At the GGA-PBEsol level, ruthenium dioxide(100) [P42/mnm] (8.9 Å thick layer) shows a specific surface energy of 1.65 J/m².
According to PBE+rVV10L, PdNiGe2(100) [Pmn21] (7.1 Å thick layer) (remark: doubtful: it includes the strain energy of another functional's geometry) has a specific surface energy of 1.48 J/m².
At the MACE-MPA-0 (machine-learned potential) level, the (001) surface of Hf2Ta3 [C2/m] (8.7 Å film) shows a specific surface energy of 2.12 J/m².
At the GGA-PBE level, Sc2YN3(10-10) [P-3m1] (11.3 Å thick layer) (remark: doubtful: it includes the strain energy of another functional's geometry) shows a specific surface energy of 2.94 J/m².
At the PET-OMat-S (machine-learned potential) level, tetragonal Bi2Pd(100) (8.4 Å thick layer) shows a specific surface energy of 0.45 J/m².
At the GGA-PBEsol level, ordered CsCl0.5Br0.5(10-10) [R-3m] (8.9 Å thick layer) (remark: doubtful: it includes the strain energy of another functional's geometry) shows a specific surface energy of 0.22 J/m².
According to PET-MAD-S 1.6 (machine-learned potential), orthorhombic nickel germanide(100) [Pnma] (10.6 Å thick layer) has a specific surface energy of 1.88 J/m².
According to GGA-PBE, GeSi2C2Sn(11-20) [P3m1] (3.5 Å thick layer) (remark: doubtful: it includes the strain energy of another functional's geometry) has a specific surface energy of 0.74 J/m².
At the PET-OMat-S (machine-learned potential) level, alpha-germanium telluride(11-20) [R3m] (8.4 Å thick layer) shows a specific surface energy of 0.22 J/m².
At the PET-OMat-S (machine-learned potential) level, ZnSiSb2(11-20) [P3m1] (8.6 Å thick layer) shows a specific surface energy of 0.35 J/m².
According to PET-OMAD-S (machine-learned potential), Mg2SnZn3S3Se3(10-10) [P31m] (12.1 Å thick layer) has a specific surface energy of 0.30 J/m².
According to r²SCAN, the (001) surface of MnWO4 [P2/c] (7.5 Å film) (remark: doubtful: it includes the strain energy of another functional's geometry) has a specific surface energy of 1.24 J/m².
At the GGA-PBEsol level, GaAl2As3(010) [Imm2] (18.1 Å thick layer) shows a specific surface energy of 0.84 J/m².
According to SevenNet-l3i5 (machine-learned potential), α-quartz silica(0001) [P3121] (5.5 Å thick layer) has a specific surface energy of 2.20 J/m². When SiO2 (quartz, P3121) is measured, the mean surface energy is 0.78 J/m² (powder).
At the r²SCAN level, In3Al2GaP3As3(010) [Cm] (18.4 Å thick layer) (remark: doubtful: it includes the strain energy of another functional's geometry) shows a specific surface energy of 0.78 J/m².
At the GGA-PBE level, ordered Hf0.5Zr0.5O2(100) [Pmmn] (7.2 Å thick layer) shows a specific surface energy of 0.92 J/m².
According to GGA-PBEsol, the (001) surface of orthorhombic PtSi [Pnma] (6.0 Å film) (remark: doubtful: it includes the strain energy of another functional's geometry) has a specific surface energy of 1.66 J/m².
According to r²SCAN, TiNbCN(11-20) [R3m] (9.2 Å thick layer) has a specific surface energy of 2.96 J/m².
According to GGA-PBEsol, the (100) surface of LaCu2Sn2 [P4/nmm] (4.5 Å film) has a specific surface energy of 1.03 J/m².
According to LDA, the (010) surface of Ti4CN3 [C2/m] (4.5 Å film) has a specific surface energy of 3.71 J/m².
At the LDA level, the (111) surface of cubic Ag2O [Pn-3m] (10.9 Å film) (remark: doubtful: it includes the strain energy of another functional's geometry) shows a specific surface energy of 0.74 J/m².
According to GGA-PBEsol, the (11-20) surface of HfNbCN [R3m] (4.8 Å film) (remark: doubtful: it includes the strain energy of another functional's geometry) has a specific surface energy of 3.37 J/m².
According to PET-OMAD-S (machine-learned potential), tantalum monosulfide(11-20) [P-6m2] (4.9 Å thick layer) has a specific surface energy of 1.24 J/m².
At the GGA-PBE level, thortveitite-type magnesium pyroarsenate(110) [C2/m] (5.2 Å thick layer) (remark: doubtful: the cells may differ in a second way, such as a distortion that only some of them made, so their differences needn't come from the stated change) shows a specific surface energy of 0.51 J/m².
At the LDA level, Fe2CoNi(110) [P4/mmm] (6.2 Å thick layer) (remark: doubtful: it includes the strain energy of another functional's geometry) shows a specific surface energy of 2.73 J/m².
According to RPBE, the (0001) surface of Cu2HfP2 [P-3m1] (12.1 Å film) (remark: doubtful: it includes the strain energy of another functional's geometry) has a specific surface energy of 0.48 J/m².
At the PET-OMat-S (machine-learned potential) level, IrCu5(100) [C2/m] (6.3 Å thick layer) shows a specific surface energy of 1.62 J/m².
At the r²SCAN level, B2 potassium iodide(110) (9.2 Å thick layer) (remark: doubtful: it includes the strain energy of another functional's geometry) shows a specific surface energy of 0.16 J/m². Experimentally, KI (Fm-3m) has a surface energy of 0.139 J/m² ((001) face, extrapolated to 0 K, cleavage or contact angle).
According to LDA, HfPtSi2(010) [Pmc21] (20.4 Å thick layer) (remark: doubtful: it includes the strain energy of another functional's geometry) has a specific surface energy of 2.93 J/m².
At the GGA-PBEsol level, ordered NbAs0.5P0.5(010) [Pc] (14.3 Å thick layer) shows a specific surface energy of 2.21 J/m².
According to PET-OMat-S (machine-learned potential), Ni2CuAl(110) [Pmm2] (6.2 Å thick layer) has a specific surface energy of 1.51 J/m².
According to revTPSS, lanthanum copper oxyselenide(100) [P4/nmm] (8.0 Å thick layer) (remark: doubtful: it includes the strain energy of another functional's geometry) has a specific surface energy of 0.75 J/m².